Calculated properties

Task: estimate the B2GP-PLYP-D3(BJ)//ωB97X-D3(BJ) result for gaseous HfCl4(OMe2) (name: tetrachloro(dimethyl ether)hafnium) (remark: not checked against measurements).
Answer: vertical IE 10.92 eV, adiabatic IP 9.78 eV, EA_v 0.17 eV, electron affinity E(optimized neutral) − E(optimized anion) 0.60 eV and negative-ion vertical detachment energy 1.39 eV

Q: What does DFT-HSE06 give for a C dangling bond (backed by three Si) near the interface of nitrided SiO2 on 4H-SiC(11-20) (0.8 Å into the 4H-SiC from interface 2) (remark: one site in one model; this method failed its lab check)?
A: The vertical charge transition level (charge 0 to -1) above the valence-band maximum of 4H-SiC is 2.37 eV, the relaxation energy after the vertical transition from charge 0 to -1 is 0.64 eV, the vertical charge transition level (charge -1 to 0) above the valence-band maximum of 4H-SiC is 1.08 eV, the relaxation energy after the vertical transition from charge -1 to 0 is 0.65 eV and the mass-weighted displacement ΔQ between charge states 0 and -1 is 1.3 amu^½ Å.

Task: estimate the PBE0-D3(BJ)/SMD//B3LYP-D4 result for aqueous-phase scission of the silicon–oxygen bond in SiF₃-OSi(OSiH₃)₃ (a molecular model for SiO₂) by HF (3 further explicit waters, etchant at 1 mol/L, associative path) (remark: this method missed its lab check).
Answer: ΔG of the reactant complex vs. separated reactants (25 °C) 31.9 kJ mol⁻¹, ΔG at 25 °C from the separated reactants to the first transition state (Si–F bond formation with hydrogen transfer) 34.0 kJ mol⁻¹, G_rel of the 1st intermediate (adduct, T = 25 °C, referenced to separated reactants) -5.6 kJ mol⁻¹, G(TS2) − ΣG(isolated reactants) for the Si–O bond-forming step at 25 °C 19.7 kJ mol⁻¹, second-intermediate free energy referenced to the free reactants (adduct, 25 °C) 15.2 kJ mol⁻¹ and Gibbs free energy of the third intermediate (adduct) relative to the separated reactants at 25 °C 8.1 kJ mol⁻¹

Q: What does ωB97M-V//ωB97X-D3(BJ) give for the gas-phase dissociative ionization e⁻ + ZrMe → Zr⁺ + CH3 + 2 e⁻ (remark: not checked against measurements; a ground state's spin is unsure; an atom's spin-orbit lowering may be too small)?
A: The thermochemical threshold Eth(0 K) is 9.16 eV.

Q: What does transition-state theory on r2SCAN+rVV10 give for the reaction N-H* + MgCp2 → N-Mg(C5H5)* + CpH (first ligand exchange) on 2×1-reconstructed silicon (100) surface with each dimer capped by one NH₂ and one H, every NH₂ at the same end along the row (1.18 nm² cell) (remark: this method missed its lab check on barriers)?
A: The log10 k for the surface reaction of the adsorbed reactant (k in s⁻¹, 100 °C) is 3.5, the log10 k for the surface reaction of the adsorbed reactant (k in s⁻¹, 200 °C) is 5.5, the log10 k for the surface reaction of the adsorbed reactant (k in s⁻¹, 300 °C) is 6.8 and the log10 k for the surface reaction of the adsorbed reactant (k in s⁻¹, 400 °C) is 7.8.

Task: estimate the DFT-r2SCAN result for a Ga atom (bonded to 4 O; to 5 O without the defect; 2.42 Å from the defect) at an O vacancy (charge +2; the missing O was bonded to 3 Ga and 1 Zn; nearest metals Ga at 2.1 Å, Zn at 2.3 Å, Ga at 2.4 Å, Ga at 2.4 Å and Ga at 3.1 Å) in amorphous InGaZnO4 of low density (5.53 g/cm³) (remark: not checked against measurements; a learned potential made the glass; without the cell's charged background, about 0.2 eV higher per unit of positive charge; with the core hole its sign may differ).
Answer: initial-state Ga 1s core-level shift (CLS) from the mean Ga binding energy in the defect-free film 0.45 eV and initial-state chemical shift of the Ga 1s XPS binding energy from the same atom's defect-free value 0.37 eV

Task: estimate the DFT-r2SCAN result for a Ga dangling bond (backed by two Sb and one O) with added H near the interface of Al2O3 on Ga-terminated GaSb(001) (0.0 Å into the GaSb from interface 1, the upper cation-terminated (001) face of GaSb against Al2O3) (remark: one site in one model; a lower structure may be missing; not checked against measurements).
Answer: dissociation energy for release of a free H atom, defect charge q = 0 in both initial and final states 2.94 eV, E_bind(H) (relative to the isolated atom, εF at the VBM of GaSb, positive if exothermic) 2.81 eV, energy gain on capture of a neutral H atom from vacuum (Fermi level at the centre of the GaSb gap, positive if exothermic) 2.91 eV and energy released on binding a free H atom with the Fermi level at the bottom of the GaSb conduction band 2.85 eV

Q: What does DFT-PBEsol give for cubic Al (Fm-3m, No. 225) (in tension along [100], other stresses relaxed) (remark: the same calculation in r2SCAN missed its lab check; in r2SCAN an instability sets in before the peak)?
A: The ideal tensile strength (ITS, first local maximum in true stress) is 13.4 GPa.

Task: estimate the r2SCAN+rVV10 with PBEsol's Born charges and ε∞ result for rock-salt MgO with 1 Be for Mg in 16 formula units ((001) film clamped to the lattice of TiN, space group Cm, pseudocubic axes a ≤ b, single domain at 0 K and fixed strain) (remark: this method missed its lab check; r2SCAN+rVV10 misses the rise in permittivity seen in real (Be,Mg)O films).
Answer: minimum principal static relative permittivity 8.97, principal static dielectric constant ε2 (ε1 ≤ ε2 ≤ ε3) 10.7 and largest principal zero-frequency dielectric constant 11.0

Task: estimate the PBEsol + dilute-defect thermodynamics result for hexagonal Si₂V (P6₂22, No. 180) (0.2 at.% excess Si) (remark: the same calculation in r2SCAN missed its lab check on diffusion in compounds; a lower path may exist).
Answer: effective activation energy for V-vacancy-mediated diffusion in the basal plane at 300 °C (formation + migration) 4.88 eV, effective activation energy for diffusion in the basal plane via the Si antisite-vacancy pair at 300 °C (formation + migration) 4.54 eV and effective activation energy for V interstitial-mediated diffusion in the basal plane at 300 °C (formation + migration) 8.97 eV

Q: What does DFT-r2SCAN give for monoclinic (P21/c) Hf0.5Zr0.5O2 with In on 12.5% of the cation sites and compensating vacancies on 3.12% of the O sites (stress-free, one quasi-random Hf14Zr14In4O62 cell) (remark: not checked against measurements)?
A: The average high-frequency dielectric constant ε∞ is 4.59.

Q: What does RPBE + harmonic transition-state theory on rescaled rev-vdW-DF2 geometries and vibrations give for outward diffusion of O at the Ir(111) surface (the most weakly bound atom of an adsorbed layer of 10.3 O atoms/nm² (6 per cell), with the others left on the surface, from its most stable site 2.15 to 4.3 Å deep to that up to 2.15 Å deep) (remark: not checked against measurements)?
A: The common logarithm of the first-order rate constant (s⁻¹) at 200 °C is -7.1, the common logarithm of the first-order rate constant (s⁻¹) at 300 °C is -3.6 and the common logarithm of the first-order rate constant (s⁻¹) at 400 °C is -1.1.

Q: What does r2SCAN-D4//ωB97X-D3(BJ) give for gaseous GaMe2(iPr) (name: isopropyldimethylgallium) (remark: this method's mean absolute error is over its lab check's limit)?
A: The vertical IE is 8.35 eV.

Q: What does RPBE + dilute-defect thermodynamics with r2SCAN vibrations give for aluminum on the copper site (Al_Cu) in tetragonal Al₂Cu (I4/mcm, No. 140) (remark: not checked against measurements)?
A: The base-10 logarithm of the equilibrium number of defects per lattice site at 400 °C in the stoichiometric compound is -4.0, the log10 ceq (per lattice site) at 400 °C, Al-rich by 0.2 at.% is -2.7 and the log10 ceq (per lattice site) at 400 °C, Cu-rich by 0.2 at.% is -5.2.

Q: What does DFT-HSE06 give for a chromium substitutional on gallium (Cr_Ga) in GaN (charge +1, spin 1, about C3v symmetry, nucleus: Ga with 4 N at 1.93 to 2.00 Å, 3.18 Å from the atom with the most spin, mean of 3 alike)?
A: The ⁶⁹Ga quadrupole coupling constant is 17.8 MHz, the nuclear quadrupole coupling asymmetry η is 0.06, the net unpaired spin inside the atomic Voronoi polyhedron is 0.006 electrons, the integrated s spin density inside the atomic PAW sphere is 0.003 electrons and the Np↑ − Np↓ in the atom's PAW sphere is 0.005 electrons.

Q: What does B2GP-PLYP-D3(BJ)//ωB97X-D3(BJ) give for the gas-phase dissociation CoMe(CO)2 → Co(CO)2 + CH3 (remark: not checked against measurements; the double hybrid and the other functionals disagree; spin-contaminated)?
A: The ΔE_diss(0 K) is 0.93 eV.